DFT results

formula & space group & case & method & remark & electron effective mass [m_e] \\
\hline
ordered W$_{0.25}$Mo$_{0.75}$S$_{2}$ & Imm2 & +1.6% (010) biaxial strain & PBE+D3(BJ) & doubtful & 0.64 \\
ScLaS$_{3}$ & Pnma & -2.25% (010) biaxial strain & GGA-PBE & - & 0.51 \\
WMo3S4Se4 & P3m1 & - & PBE+D3(BJ) & doubtful: the gap is so narrow that the bands may be inverted & 0.64 \\
Al4As3Sb & Cm & - & MS2 & doubtful & 0.33 \\
ordered GaP$_{0.5}$As$_{0.5}$ & Cm & - & GLLB-SC & - & 0.09 \\
AgCsCl$_{2}$ & P$\bar{3}$m1 & - & GGA-PBE & - & 0.36 \\
WS$_{3}$ & Cmce & - & GGA-PBEsol & - & 0.37 \\
Zn$_{2}$MgTe$_{3}$ & Imm2 & - & GGA-PBEsol & - & 0.11 \\
ZrTiO4 & P-4m2 & at 2 GPa & GGA-PBE & doubtful & 1.07 \\
AlCuTe$_{2}$ & - & isolated sheet, uniaxial strain of +6% in the sheet plane, transverse to the shortest primitive vector, no Poisson relaxation & GGA-PBEsol & - & 0.21 \\
ordered Ga$_{0.75}$Al$_{0.25}$N & P3m1 & +0.5% (10$\bar{1}$0) biaxial strain & BLYP+D3 & - & 0.21 \\
ordered Sc$_{0.25}$Al$_{0.75}$N & Cm & same cell size and shape as GaAl$_{3}$N$_{4}$ & LDA & - & 1.08 \\
HfTi3O8 & C2/m & +1.5% shear strain between [100] and [010] & optB88-vdW & doubtful & 0.94 \\
Al$_{2}$Ga$_{2}$GeO$_{8}$ & C2/m & ε_[010] = -0.5%, uniaxial & r2SCAN+rVV10 & - & 0.35 \\
ScIn2GaO6 & R3 & +1% biaxial strain in the (0001) plane & r²SCAN & - & 0.28 \\
HfAl$_{2}$CaO$_{6}$ & I$\bar{4}$2m & - & GGA-PBEsol & - & 1.03 \\
low-temperature Li$_{3}$AsO$_{4}$ & - & +1% (001) biaxial strain & GGA-PBE & - & 0.61 \\
MoS$_{2}$ & - & isolated sheet, uniaxial ε = -0.5% along the shortest lattice translation & GGA-PBE & - & 0.46 \\
Sb$_{2}$Te$_{3}$ & - & isolated sheet, uniaxial ΔL/L$_{0}$ = +1% along the in-plane direction orthogonal to a shortest lattice vector & LDA & - & 0.10 \\
ordered AlP$_{0.5}$As$_{0.5}$ & R3m & - & PBE+D3(BJ) & - & 0.32 \\
RbVCrO₆ & Imma, No. 74 & under 6 GPa pressure & r2SCAN+rVV10 & - & 0.48 \\
rhombohedral Al4C3 & R-3m & +1.2% uniaxial strain along [1-100] & GGA-PBE & doubtful & 0.35 \\
GaAlO3 & R32 & +3% shear strain between [11-20] and [1-100] & GGA-PBEsol & - & 0.31 \\
Ga$_{4}$NP$_{3}$ & P$\bar{4}$m2 & - & revPBE+D3(BJ) & - & 0.10 \\